fully NH-covered TiN(111), with NH on the N sites that continue the bulk lattice, Cl atom (bonded to Hf; accepting 2 H bonds from N; one of 4 alike) of intact adsorbed HfCl4, adsorbed at a surface density of 1.08 × 10¹⁴ per cm² | PBEsol ΔSCF on r2SCAN+rVV10 geometries (remark: its lab check passed, but had no case like this; an idealized termination) | binding energy of the Cl 2p3/2 photoemission line (zero at the Fermi level, calibrated using one measured line) 198.08 eV